## Tm₂BaO₄ [Pnma, no. 62]
r²SCAN results
formation energy: -3.7 eV/atom

## SmVO4 [I41/amd]
HSE06 results
formation energy: -3.1 eV/atom